First-principles data

| Crystal | Space group | Case | Method | γ_surf [J m⁻²] |
|---|---|---|---|---|
| Bi2WO6 | P212121 | (120) surface | DFT (r2SCAN) | 0.49 |